Calculations on the CF4/Rh(111) adsorption system with rev-vdW-DF2 (remark: this method missed its lab check on binding energies) yield a harmonic free energy of adsorption at 10 Pa (200 °C) of 0.89 eV, a harmonic free energy of adsorption at 10 Pa (300 °C) of 1.09 eV and a harmonic free energy of adsorption at 10 Pa (400 °C) of 1.29 eV.
With r²SCAN+rVV10//rev-vdW-DF2, we obtain for the MoOF4/Mo(111) adsorption system (remark: the same calculation in rev-vdW-DF2 missed its lab check on binding energies; some starts fell apart, so it may be short-lived) a harmonic free energy of adsorption at 10 Pa (200 °C) of -4.04 eV, a harmonic free energy of adsorption at 10 Pa (300 °C) of -3.76 eV and a harmonic free energy of adsorption at 10 Pa (400 °C) of -3.49 eV.
Calculations on MoI3 on Si-terminated h-MoSi2(10-11) with r²SCAN+rVV10//rev-vdW-DF2 (remark: the same calculation in rev-vdW-DF2 missed its lab check on binding energies; the surface itself rearranges; some starts fell apart, so it may be short-lived) yield a harmonic free energy of adsorption at 10 Pa (200 °C) of -2.88 eV, a harmonic free energy of adsorption at 10 Pa (300 °C) of -2.58 eV and a harmonic free energy of adsorption at 10 Pa (400 °C) of -2.28 eV.
With r²SCAN+rVV10//rev-vdW-DF2, we obtain for CO on Si-terminated C54-TiSi2(111) (remark: the same calculation in rev-vdW-DF2 missed its lab check on binding energies) a harmonic free energy of adsorption at 10 Pa (200 °C) of -0.22 eV, a harmonic free energy of adsorption at 10 Pa (300 °C) of 0.01 eV and a harmonic free energy of adsorption at 10 Pa (400 °C) of 0.24 eV.
Calculations on the CH3CH2CHCH2/Ru(10-15) adsorption system with optB88-vdW//rev-vdW-DF2 (remark: the same calculation in rev-vdW-DF2 missed its lab check on binding energies) yield a harmonic free energy of adsorption at 10 Pa (200 °C) of -0.62 eV, a harmonic free energy of adsorption at 10 Pa (300 °C) of -0.35 eV and a harmonic free energy of adsorption at 10 Pa (400 °C) of -0.07 eV.